Calculated properties

| Formula | Symmetry | System | Method | Remark | Dipolar hyperfine constant T for ⁴⁷Ti (A∥ = a_iso + 2T) [MHz] |
|---|---|---|---|---|---|
| monoclinic zirconium dioxide | #14 | zirconium-site titanium (TiZr), charge -1, spin 1/2, about C1 symmetry, nucleus: Ti with 7 O at 2.03 to 2.34 Å, part of the defect and with the most spin | r2SCAN on HSE06 geometries | transition-metal guests' couplings missed their lab check; the orbital term is left out, and may be large; in a test radical the isotropic part was over 25% off the all-electron value | 15.5 |